DFT results

Li$_{2}$O in Fm$\bar{3}$m by DFT (PBEsol) → electron effective mass m* 0.51 m0